DFT results

| Formula | Method | Result |
|---|---|---|
| cubic TaC(100) on HfO<sub>2</sub>(010) (Pbca) | r2SCAN+rVV10 | shortest nearest-neighbor distance across the interface 2.04 angstrom; interface dipole Δ -1.52 eV |
| hexagonal Co(0001) on orthorhombic AlTaO<sub>4</sub>(010) | r2SCAN+rVV10 | shortest nearest-neighbor distance across the interface 2.03 angstrom; interface dipole Δ 1.02 eV |
| orthorhombic Cu<sub>3</sub>Sn(001) on orthorhombic CoAsS(120) | r2SCAN+rVV10 | shortest nearest-neighbor distance across the interface 2.25 angstrom; interface dipole Δ -0.13 eV |
| TiSi<sub>2</sub>(010) (Cmcm) on monoclinic Nb<sub>2</sub>O<sub>5</sub>(111) | r2SCAN+rVV10 | shortest nearest-neighbor distance across the interface 1.98 angstrom; interface dipole Δ -1.08 eV |
| Fm-3m Rh(111) on P41212 SiO2(101) | r2SCAN+rVV10 | shortest nearest-neighbor distance across the interface 2.08 angstrom; interface dipole Δ -2.38 eV |
| orthorhombic Ru<sub>2</sub>Si(010) on monoclinic SrBi<sub>2</sub>O<sub>4</sub>(100) | r2SCAN+rVV10 | shortest nearest-neighbor distance across the interface 2.25 angstrom; interface dipole Δ 2.09 eV |
| rutile RuO<sub>2</sub>(110) on cubic Rb<sub>2</sub>PbCl<sub>6</sub>(100) | r2SCAN+rVV10 | shortest nearest-neighbor distance across the interface 2.37 angstrom; interface dipole Δ 0.71 eV |
| cubic TaC(100) on orthorhombic AlGaN<sub>2</sub>(010) [wurtzite (10-10)] | r2SCAN+rVV10 | shortest nearest-neighbor distance across the interface 2.15 angstrom; interface dipole Δ -0.82 eV |
| P63/mmc PtSn(10-10) on R3m MoS2(0001) | r2SCAN+rVV10 | shortest nearest-neighbor distance across the interface 2.81 angstrom; interface dipole Δ -0.24 eV |
| rhombohedral Pt<sub>2</sub>Te<sub>3</sub>(0001) on orthorhombic BaCl<sub>2</sub>(001) | r2SCAN+rVV10 | shortest nearest-neighbor distance across the interface 3.33 angstrom; interface dipole Δ 0.10 eV |
| monoclinic Pt<sub>5</sub>Se<sub>4</sub>(001) on cubic RuSi(110) | r2SCAN+rVV10 | shortest nearest-neighbor distance across the interface 2.48 angstrom; interface dipole Δ 0.19 eV |
| hexagonal ZrNi<sub>3</sub>(10-10) on tetragonal AgInS<sub>2</sub>(110) | r2SCAN+rVV10 | shortest nearest-neighbor distance across the interface 2.20 angstrom; interface dipole Δ -0.84 eV |
| bcc W(110) on rhombohedral Sb<sub>2</sub>Te<sub>2</sub>Se(0001) | r2SCAN+rVV10 | shortest nearest-neighbor distance across the interface 2.68 angstrom; interface dipole Δ 0.57 eV |
| hexagonal GaN(10-10) on trigonal SiO<sub>2</sub>(10-10) | r2SCAN+rVV10 | shortest nearest-neighbor distance across the interface 1.79 angstrom |
| orthorhombic Nb<sub>3</sub>B<sub>4</sub>(001) on orthorhombic CaSc<sub>2</sub>O<sub>4</sub>(001) | r2SCAN+rVV10 | shortest nearest-neighbor distance across the interface 2.13 angstrom; interface dipole Δ 1.57 eV |
| hexagonal NiSb(0001) on trigonal La<sub>2</sub>O<sub>3</sub>(0001) | r2SCAN+rVV10 | shortest nearest-neighbor distance across the interface 1.88 angstrom; interface dipole Δ 1.75 eV |